DFT results

compound & case & method & remark & result \\
\hline
gaseous GaMe2(CH2tBu) & name: dimethyl(neopentyl)gallium & B2GP-PLYP-D3(BJ)//ωB97X-D3(BJ) & not checked against measurements; the ion is at best metastable & EA_ad -0.10 eV; vertical detachment energy of the anion 0.73 eV \\
gaseous SnMe3(dmae) & name: (2-dimethylaminoethoxo)trimethyltin & r2SCAN-D4//ωB97X-D3(BJ) & not checked against measurements; the ion is at best metastable; a dipole-bound anion wouldn't show in this basis & EA_ad -0.22 eV \\
gaseous CH2FCH=CH2 & name: 3-fluoropropene & CCSD(T)//ωB97X-D3(BJ) & not checked against measurements; the ion is at best metastable & adiabatic electron affinity (optimised anion fragmented but still loosely held together) -0.20 eV; vertical detachment energy (VDE) of the anion as a loosely bound fragment complex 3.40 eV \\
gaseous SiMe3(NCO) & name: (isocyanato)trimethylsilane & PBE0-D3(BJ)//ωB97X-D3(BJ) & not checked against measurements; the ion is at best metastable; a dipole-bound anion wouldn't show in this basis & EA_ad -0.61 eV \\